Crystal  Symmetry  Case  Theory  Remark  Result
Ca1 S2 Sc1  R-3m  point defect Cd_Ca, on 1 of 7 sublattice sites  rev-vdW-DF2  -  density of states within about 0.4 eV of the Fermi level 0.454 states/eV per atom
RhBiS2  R-3m  neutral S-on-Rh antisite, 28-atom cell  N12  -  density of states within about 0.4 eV of the Fermi level 0.302 states/eV per atom
Hf2 Se3 Ta1 Te3  P3m1  point defect Se_Te⁰ (site 3 of 3), supercell of 36 atoms  r²SCAN+D3(BJ)  -  density of states within about 0.4 eV of the Fermi level 0.329 states/eV per atom
Ta8Nb5  P-1  neutral Nb-on-Ta antisite (site 4 of 4), 26-atom cell  HSE06  -  density of states within about 0.4 eV of the Fermi level 1.077 states/eV per atom
Mg5IrPt4  P4/mmm  neutral Mg-on-Pt antisite (next to 8 Mg and 6 Pt), 40-atom cell  HSE03  -  density of states within about 0.4 eV of the Fermi level 0.282 states/eV per atom
Co3 Ge1 Y2  P63/mmc  -  HSE06  -  density of states within about 0.4 eV of the Fermi level 0.615 states/eV per atom
Bi2 Fe1 Mg1 O6  R3  point defect Sc_Mg, on 1 of 4 sublattice sites  PBEsol  -  density of states within about 0.4 eV of the Fermi level 0.269 states/eV per atom; spin polarisation near the Fermi level -47.48 %; net spin moment of the cell 15 μB; largest spin moment on one atom 3.791 μB
L12 TiPd3  -  point defect Fe_Ti, on 1 of 8 sublattice sites  r2SCAN  doubtful  density of states within about 0.4 eV of the Fermi level 0.359 states/eV per atom
Ga1 Hf4 N2  P21/m  point defect V_Ga⁰, supercell of 28 atoms  HSE06  -  density of states within about 0.4 eV of the Fermi level 0.268 states/eV per atom
Bi3 Sb1 Y4  P2/c  -  HSE12s  doubtful  density of states within about 0.4 eV of the Fermi level 0.094 states/eV per atom
C2 Cr3 Hf1 N2  P-1  -  mBEEF  -  density of states within about 0.4 eV of the Fermi level 0.485 states/eV per atom
C1 N7 Zr8  P4/mmm  -  BEEF-vdW  -  density of states within about 0.4 eV of the Fermi level 0.311 states/eV per atom
Hf1 In2 Pt4 Sc1  P-6m2  point defect In_Pt⁰ (next to 1 Hf, 3 In, 4 Pt and 3 Sc), supercell of 32 atoms  PBEsol  -  density of states within about 0.4 eV of the Fermi level 0.444 states/eV per atom
C1 V2  P-3m1  point defect Cl_C, on 1 of 9 sublattice sites  PBEsol  -  density of states within about 0.4 eV of the Fermi level 0.636 states/eV per atom
Ag1 Rh4 Sn3 Sr2  P-4m2  point defect Sn_Rh⁰ (site 1 of 3), supercell of 30 atoms  SOGGA11  -  density of states within about 0.4 eV of the Fermi level 0.544 states/eV per atom
MnCo5Al4  P4/mmm  -  r2SCAN  -  density of states within about 0.4 eV of the Fermi level 0.406 states/eV per atom; spin polarisation near the Fermi level 26.51 %; largest spin moment on one atom 3.219 μB
Sr2Pd3AgBi4  P-4m2  neutral Sr vacancy, 30-atom cell  r2SCAN  -  density of states within about 0.4 eV of the Fermi level 0.458 states/eV per atom
BaCuGa3  I4mm  neutral O interstitial, 25-atom cell  HSE06  -  density of states within about 0.4 eV of the Fermi level 0.346 states/eV per atom
Mg1 O1 Sc2 Y1  P4/mmm  -  HSE06  -  density of states within about 0.4 eV of the Fermi level 0.518 states/eV per atom
Al1 Nb2 Ta1  P4/mmm  point defect Mn_Ta, on 1 of 8 sublattice sites  HSE06  -  density of states within about 0.4 eV of the Fermi level 0.546 states/eV per atom
Y5Sc3  P4mm  neutral Sc vacancy (next to 6 Sc and 6 Y), 32-atom cell  PBEsol  -  density of states within about 0.4 eV of the Fermi level 1.691 states/eV per atom
As8 Hf2 Ni3 Zr2  P-4m2  point defect Pb_As (site 4 of 4), with 6.25% lead  BEEF-vdW  -  density of states within about 0.4 eV of the Fermi level 0.485 states/eV per atom
TiAs  P213  -  PBEsol  -  density of states within about 0.4 eV of the Fermi level 0.498 states/eV per atom
Mo1 Ni2 Si2  P4/mbm  point defect V_Si⁰, supercell of 30 atoms  r2SCAN  -  density of states within about 0.4 eV of the Fermi level 0.527 states/eV per atom
Ir2 La2 P3 Pt2  I-4m2  -  r2SCAN  -  density of states within about 0.4 eV of the Fermi level 0.357 states/eV per atom
ZrTiGeSi3  C2221  neutral Zr vacancy, 36-atom cell  HSE06  -  density of states within about 0.4 eV of the Fermi level 0.337 states/eV per atom
Hf1 W2  P63/mmc  point defect Re_W (6-fold site), on 1 of 24 sublattice sites  PBEsol  -  density of states within about 0.4 eV of the Fermi level 0.512 states/eV per atom
Al3 Ru2  I4/mmm  point defect Co_Ru, on 1 of 10 sublattice sites  HSE06  -  density of states within about 0.4 eV of the Fermi level 0.187 states/eV per atom
Nb1 Si2 Zr2  P4/mbm  -  OFR2  -  density of states within about 0.4 eV of the Fermi level 0.497 states/eV per atom
Nb1 S2 Se2 Sn1  P-1  -  HSE12s  -  density of states within about 0.4 eV of the Fermi level 0.312 states/eV per atom
As2 Ba1 Cu6  P4/mmm  -  rev-vdW-DF2  -  density of states within about 0.4 eV of the Fermi level 0.301 states/eV per atom
AuAg4Ga  Amm2  Al substituting for Ga, 1 in 6  BEEF-vdW  -  density of states within about 0.4 eV of the Fermi level 0.268 states/eV per atom